{"compound": "isolated neutral Na–W atom pair", "system": "lowest electronic state found, unrestricted calculation", "method": "scalar-relativistic r²SCAN", "2M_S at R = 0.6 Å": 3, "2M_S at R = 0.7 Å": 1, "2M_S at R = 0.8 Å": 1, "2M_S at R = 0.9 Å": 1, "2M_S at R = 1 Å": 1, "2M_S at R = 1.1 Å": 3}
{"compound": "isolated neutral Rb–Xe atom pair", "system": "lowest electronic state found, unrestricted calculation", "method": "scalar-relativistic r²SCAN", "2M_S at R = 0.7 Å": 1, "2M_S at R = 0.8 Å": 1, "2M_S at R = 0.9 Å": 1, "2M_S at R = 1 Å": 1, "2M_S at R = 1.1 Å": 3, "2M_S at R = 1.2 Å": 3}